Calculated properties

Within GGA-PBEsol, Ti2MoPtSi4 [Pm] (at 16 GPa) is found to have a density of states within about 0.2 eV of the Fermi level of 0.603 states/eV per atom.